DFT results

With transition-state theory on r2SCAN+rVV10, we obtain for pyridine adsorbed on amorphous HfO₂ surface bearing 6.7 OH groups per nm² (1.19 nm² supercell) (remark: not checked against measurements; one patch of a glass that a learned potential made) a Arrhenius activation energy of molecular desorption (250 °C) of 1.24 eV, a log10 of the prefactor of molecular desorption in s⁻¹ (250 °C) of 17.0, a log10 of the rate constant of molecular desorption in s⁻¹ (150 °C) of 2.2, a log10 of the rate constant of molecular desorption in s⁻¹ (250 °C) of 5.1, a log10 of the rate constant of molecular desorption in s⁻¹ (350 °C) of 7.0 and a log10 of the rate constant of molecular desorption in s⁻¹ (450 °C) of 8.3.
Calculations on a tungsten interstitial defect in diamond cubic Si (charge +1, spin 1/2, about C3v symmetry, nucleus: Si with 4 Si at 2.35 to 2.37 Å, 5.93 Å from the atom with the most spin, mean of 3 alike) with r2SCAN on HSE06 geometries (remark: sensitive to the k-mesh; the isotropic part lacks core polarization) yield an isotropic ²⁹Si hyperfine coupling a of -7.46 MHz and an axial ²⁹Si hyperfine coupling b (A∥ = a + 2b) of -1.27 MHz.
With B2GP-PLYP-D3(BJ)//ωB97X-D3(BJ), we obtain for gaseous SiF3(NHMe) (name: trifluoro(methylamino)silane) (remark: not checked against measurements) a vertical ionization energy of 10.32 eV and an adiabatic ionization energy of 9.62 eV.
Calculations on a surface F atom (bonded to 2 Ge; 0.7 Å below the surface's top heavy atom; one of 6 alike) of fluorinated rutile GeO2(110), with 5.6 terminal F and 5.6 bridging F per nm² with HSE06 ΔSCF on r2SCAN+rVV10 geometries (remark: its lab check passed, but had no case like this) yield a core-level F 1s binding energy (from the vacuum level, calibrated to one measured line) of 693.96 eV.